Ir (iridium) in Fm-3m, #225, free-standing 3 nm thick (110) film, conduction along [001] at 300 K, 22 atomic planes thick by r2SCAN (remark: not checked against measurements) → ballistic Landauer conductance per unit width at μ − EF = -0.2 eV 46.1 G₀/nm, ballistic Landauer conductance per unit width at μ − EF = -0.1 eV 48.5 G₀/nm, ballistic Landauer conductance per unit width at μ − EF = +0.1 eV 50.9 G₀/nm, ballistic Landauer conductance per unit width at μ − EF = +0.2 eV 52.6 G₀/nm
TiSi2 (titanium disilicide) in Fddd, #70, free-standing 0.21 nm thick (001) film, 1 layer of atoms, conduction along [1-10] at a temperature of 300 K, axes a, b, c in order of increasing length by RPBE on rescaled r2SCAN geometries (remark: not checked against measurements) → ballistic Landauer conductance per width 2.85 G₀/nm, area-specific ballistic conductance G_bal/A 1.02 ×10¹⁵ S/m², bulk-normalized ballistic conductance per area 1.67, (σ/τ)/(σ/τ)_bulk at equal constant τ 1.50, majority-spin fraction of the ballistic conductance 39 %
PtSi (platinum silicide) in Pnma, #62, free-standing 0.56 nm thick (100) film, atomic layers: 8, termination: Si on Pt (both faces), unrelaxed first interlayer spacing: 0.96 Å, temperature: 300 K, current direction: [010] by RPBE on rescaled r2SCAN geometries (remark: not checked against measurements) → ballistic Landauer conductance per width 5.64 G₀/nm, area-specific ballistic conductance G_bal/A 0.770 ×10¹⁵ S/m², bulk-normalized ballistic conductance per area 1.81, (σ/τ)/(σ/τ)_bulk at equal constant τ 1.42
NiSi (nickel monosilicide) in Pnma, #62, free-standing 0.5 nm thick (010) film, conduction along [001] at 300 K, 3 atomic planes thick by PBEsol on rescaled r2SCAN geometries (remark: not checked against measurements) → ballistic Landauer conductance per width 4.64 G₀/nm, area-specific ballistic conductance G_bal/A 0.720 ×10¹⁵ S/m², bulk-normalized ballistic conductance per area 1.41, (σ/τ)/(σ/τ)_bulk at equal constant τ 1.12
Mo (molybdenum) in Im-3m, #229, free-standing 1.78 nm thick (110) film, 8 layers of atoms, upper face decorated with ordered nitrogen adatoms (7.1 nm⁻²), J ∥ [1-1-1], T = 300 K by RPBE on rescaled r2SCAN geometries (remark: not checked against measurements) → ballistic Landauer conductance per width 23.2 G₀/nm, area-specific ballistic conductance G_bal/A 1.00 ×10¹⁵ S/m², bulk-normalized ballistic conductance per area 0.818, (σ/τ)/(σ/τ)_bulk at equal constant τ 0.608, ballistic conductance ratio G/G_clean (same crystallographic direction) 0.758
CuAl2 (copper dialuminide) in I4/mcm, #140, free-standing 1.7 nm thick (100) film, 17 atomic layers, symmetric Al termination, as-cut d12 = 1.09 Å to the subsurface Al layer, T = 300 K, I ∥ [010] by r2SCAN (remark: not checked against measurements) → ballistic Landauer conductance per width 17.5 G₀/nm, area-specific ballistic conductance G_bal/A 0.799 ×10¹⁵ S/m², bulk-normalized ballistic conductance per area 0.861, (σ/τ)/(σ/τ)_bulk at equal constant τ 0.740
Al3Sc (scandium trialuminide) in Pm-3m, #221, free-standing 1.02 nm thick (100) film, 5 atomic layers thick, Al-terminated top and bottom, top side covered with 6 ordered F adatoms per nm², current in the [011] direction at 300 K by RPBE on rescaled r2SCAN geometries (remark: not checked against measurements) → ballistic Landauer conductance per width 5.08 G₀/nm, area-specific ballistic conductance G_bal/A 0.380 ×10¹⁵ S/m², bulk-normalized ballistic conductance per area 0.677, (σ/τ)/(σ/τ)_bulk at equal constant τ 0.505, ballistic conductance ratio G/G_clean (same crystallographic direction) 0.704
RhAl (rhodium aluminide) in Pm-3m, #221, free-standing 0.77 nm thick (111) film, 9-atomic-layer slab, Al termination on both surfaces, 300 K, current ∥ [1-21] by PBEsol + non-self-consistent spin-orbit coupling on rescaled r2SCAN geometries (remark: not checked against measurements) → ballistic Landauer conductance per width 5.55 G₀/nm, area-specific ballistic conductance G_bal/A 0.557 ×10¹⁵ S/m², bulk-normalized ballistic conductance per area 1.28, (σ/τ)/(σ/τ)_bulk at equal constant τ 1.21
W (tungsten) in Im-3m, #229, free-standing 0.63 nm thick (100) film, conduction along [001] at 300 K, 4 atomic planes thick by PBEsol on rescaled r2SCAN geometries (remark: not checked against measurements; functionals differ widely on its moments) → ballistic Landauer conductance per unit width at μ − EF = -0.2 eV 9.43 G₀/nm, ballistic Landauer conductance per unit width at μ − EF = -0.1 eV 9.15 G₀/nm, ballistic Landauer conductance per unit width at μ − EF = +0.1 eV 8.79 G₀/nm, ballistic Landauer conductance per unit width at μ − EF = +0.2 eV 8.41 G₀/nm
Pt in Fm-3m, free-standing 1.8 nm thick (110) film, 13 atomic layers, 300 K, current along [1-10] by RPBE on rescaled PBEsol geometries (remark: not checked against measurements) → ballistic Landauer conductance per width 42.6 G₀/nm, area-specific ballistic conductance G_bal/A 1.80 ×10¹⁵ S/m², bulk-normalized ballistic conductance per area 0.896, (σ/τ)/(σ/τ)_bulk at equal constant τ 0.732
Cu (copper) in Fm-3m, #225, free-standing 0.41 nm thick (111) film, conduction along [10-1] at 300 K, 2 atomic planes thick by RPBE on rescaled r2SCAN geometries (remark: not checked against measurements) → ballistic Landauer conductance per unit width at μ − EF = -0.2 eV 6.05 G₀/nm, ballistic Landauer conductance per unit width at μ − EF = -0.1 eV 6.60 G₀/nm, ballistic Landauer conductance per unit width at μ − EF = +0.1 eV 6.85 G₀/nm, ballistic Landauer conductance per unit width at μ − EF = +0.2 eV 6.93 G₀/nm
CoAl (cobalt aluminide) in Pm-3m, #221, free-standing 0.71 nm thick (100) film, 5-atomic-layer slab, Al termination on both surfaces, 300 K, current ∥ [011] by PBEsol (remark: not checked against measurements) → ballistic Landauer conductance per unit width at μ − EF = -0.2 eV 6.33 G₀/nm, ballistic Landauer conductance per unit width at μ − EF = -0.1 eV 7.23 G₀/nm, ballistic Landauer conductance per unit width at μ − EF = +0.1 eV 8.12 G₀/nm, ballistic Landauer conductance per unit width at μ − EF = +0.2 eV 9.01 G₀/nm